First-principles data

Crystal	Space group	System	Functional	Remark	Result
non-crystalline La2Si2O7	-	reaction Si-O + HF → Si-F + H-O of one molecule with one Si-O bond, at one 1.64 Å bond picked for a low product, with the attacked Si bonded to 4 O, and the leaving O to 1 Si and 2 La at angles of 96° and 108° to the bond, with the molecule beside it, before it reacts	r²SCAN+rVV10	a learned potential made the glass; other bonds change too	Si–O distance (attacked atom to leaving atom) 1.65 angstrom; Si(attacked)–F(molecule) distance 3.83 angstrom; distance between the F of the molecule and the transferred H 1.05 angstrom; d(O_leaving–H_transferred) 1.34 angstrom
reaction Rh(CH2CHCHCH2)(Cp)* → Rh(CH2CHCHCH2)* + (Cp)* on Rh(111) precovered with 5.7 NH per nm²	-	slab area 1.57 × 10⁻¹⁴ cm² per cell	optB88-vdW//rev-vdW-DF2	the same calculation in rev-vdW-DF2 missed its lab check on clean surfaces' barriers; an adsorbate's ring lies on the surface, and has nearly left its metal; an adsorbed state may be short-lived	activation energy from the adsorbed reactant 0.08 eV
aqueous [Ba(NO3)(H2O)8]⁺	-	capped square antiprismatic, singlet, ligand bound by 1 O; ligand, in any protonation state: nitrate	ωB97M-V/SMD//B3LYP-D4 with 12 explicit outer waters	-	total outer-water charge (IAO) 0.21 e
pristine copper (110) substrate	-	surface Cu atom (bonded to 7 Cu, and to O of the adsorbate; level with the adsorbate-free surface's top heavy atom; one of 3 alike) beside the adsorbed product of the step MoO2Cl2 → MoO2Cl* + Cl*, at a coverage of 0.93/nm²	r²SCAN on r²SCAN+rVV10 geometries	not fully relaxed in its magnetic state; the product may have lower forms	ground-state Bader charge of Cu 0.19 e; net Bader charge of the core-ionized copper atom, core-hole charge included 0.66 e; difference between the highest and lowest initial-state Cu 2p3/2 shifts of like atoms 0.19 eV
gas-phase proton-transfer reaction NbF5 + HBr → NbBrF4 + HF	-	-	transition-state theory with Eckart tunneling on ωB97M-V//ωB97X-D3(BJ)	this method missed its lab check on rates	log10 P_rxn (per collision, T = 100 °C, high-pressure limit) -8.2; log10 P_rxn (per collision, T = 200 °C, high-pressure limit) -7.2; log10 P_rxn (per collision, T = 300 °C, high-pressure limit) -6.6; log10 P_rxn (per collision, T = 400 °C, high-pressure limit) -6.1
β-gallium oxide	-	Zn-Zn pair (ZnGa–ZnGa), charge -1, spin 1/2, on the Ga site with 4 O at a mean 1.84 Å and the Ga site with 4 O at a mean 1.84 Å, about Cs symmetry, nucleus: Ga with 4 O at 1.83 to 1.86 Å, 3.28 Å from the atom with the most spin, mean of 2 alike	HSE06	the isotropic part lacks core polarization	⁶⁹Ga principal hyperfine coupling constant (smallest in magnitude) -10.8 MHz; ⁶⁹Ga principal hyperfine coupling constant (second largest in magnitude) -12.2 MHz; principal value of A(⁶⁹Ga) with the greatest magnitude -12.3 MHz
o-hafnium oxide	Pca21	Si-Ta pair (SiHf–TaHf), charge -2, spin 1/2, about C1 symmetry, nucleus: O with 2 Hf at 2.01 to 2.21 Å and 1 Ta at 2.09 Å, 2.09 Å from the atom with the most spin	r²SCAN on HSE06 geometries	the electron may be partly the host's own; in a test radical the isotropic part was over 25% off the all-electron value	isotropic ¹⁷O HFCC -0.66 MHz; anisotropic part b of the ¹⁷O hyperfine interaction (A∥ = a_iso + 2b) -2.71 MHz
B-O hydrolysis step in the dissolution of borosilicate glass by liquid water (cluster model B(OH)2-OSi(OH)3)	-	pure water, 6 explicit water molecules added, via the associative pathway	ωB97M-V/SMD//B3LYP-D4	this method missed its lab check	electronic energy of the third intermediate (an adduct) with respect to the isolated reactants -26.3 kJ mol⁻¹; E_elec rel. to isolated reactants (TS4, B-O breaking) -26.0 kJ mol⁻¹; electronic energy change from the isolated reactants to the product complex -60.6 kJ mol⁻¹
bare hexagonal La2O3(0001)	-	band of the C-H stretch of CH3 bonded to N (the 2nd highest in wavenumber of 3 such; one mode per cell) at the reacting site after the step SiMe3(NMe2) → SiMe3* + NMe2*, computational cell 1.2 nm² in area	PBEsol	the product may have lower forms	average bond length for the stretching mode 1.117 angstrom
non-crystalline In–Ga–Zn oxide with [In]:[Ga]:[Zn] = 1:3:2	-	O atom (bonded to 3 Ga; 2.64 Å from the defect) at interstitial H (charge +1; as a hydroxyl; nearest metals Zn at 2.3 Å, Ga at 2.3 Å, Zn at 2.8 Å, Ga at 2.9 Å and Ga at 3.0 Å)	r2SCAN	such values missed their lab check; a learned potential made the glass; includes a lasting rearrangement of the glass	oxygen-17 quadrupolar coupling C_Q 3.68 MHz; asymmetry parameter of the nuclear quadrupole interaction 0.73
rock-salt AlN co-doped with 8.33 at.% Sr and 8.33 at.% Zr (cation basis)	-	fully relaxed Al40Sr4Zr4N48 supercell, one special quasi-random structure	LDA	the same calculation in r2SCAN+rVV10 missed its lab check	relative energy (wurtzite phase = 0) 281.0 meV per formula unit
amorphous oxide of In and Ga in the atomic ratio 2:1	-	O atom (bonded to 4 In at 2.13 to 2.45 Å), sample 7, generated by quenching, no defect introduced	HSE06 on r²SCAN geometries	such values missed their lab check; a learned potential made the glass	oxygen-17 quadrupolar coupling C_Q 1.62 MHz